Computed values

## tetragonal CaCoF4 [I41/a, #88], (001) slab, slab thickness = 5.5 Å
r2SCAN+rVV10 results
ionization energy: 5.71 eV

## trigonal CaSn2Te3 [P-3m1, #164], (10-10) slab, slab thickness = 11.6 Å
HSE06 results
ionization energy: 5.05 eV

## trigonal F6LiPdRb [P312, #149], (11-20) slab, slab thickness = 7.9 Å
HSE06 results
ionization energy: 8.04 eV

## Al4PAs2Sb [I-42m], (100) surface, 11.5 Å film
r2SCAN results
ionization energy: 5.16 eV

## monoclinic Hf4SSe9Ti [Cm, #8], freestanding sheet, 2-layer slab
r2SCAN+rVV10 results
ionization energy: 5.83 eV

## hexagonal MgS [P63mc, #186], (10-10) slab, slab thickness = 6.9 Å
r2SCAN+D3(BJ) results
ionization energy: 6.92 eV

## tetragonal AsCuOTh [P4/nmm, #129], (100) slab, slab thickness = 7.9 Å
N12-SX results
remark: doubtful: this k-mesh is coarse for a metal
ionization energy: 3.04 eV

## tetragonal INTh [P4/nmm, #129], freestanding sheet, 2-layer slab
MS2 results
ionization energy: 6.10 eV

## CdHg3ZnTe5 [R3m], (11-20) surface, 4.5 Å film
BEEF-vdW results
ionization energy: 5.37 eV

## ZnSe [R3m], (11-20) surface, 8.0 Å film
HSE06 results
ionization energy: 6.47 eV
experiment: ZnSe (F-43m): ionisation energy = 6.7 eV (approximate value)

## tetragonal STe3Zn4 [I-42m, #121], (100) slab, slab thickness = 14.7 Å
HSE06 results
ionization energy: 5.04 eV

## rhombohedral FHK2 [R-3m, #166], (10-10) slab, slab thickness = 6.7 Å
WC results
ionization energy: 2.78 eV

## Se [Pm-3m], (111) surface, 9.7 Å film
r2SCAN results
ionization energy: 6.17 eV
experiment: Se (P3121): ionisation energy = 6 eV (photoemission threshold)

## tetragonal AlP [P42/mnm, #136], (001) slab, slab thickness = 11.7 Å
PBEsol results
ionization energy: 5.60 eV

## monoclinic Cl2MnO2Sn2 [C2/m, #12], freestanding sheet, 2-layer slab
SCAN+rVV10 results
remark: not the ground state
ionization energy: 5.30 eV

## Mg2CdS3 [Fdd2], (010) surface, 12.1 Å film
HSE06 results
ionization energy: 7.01 eV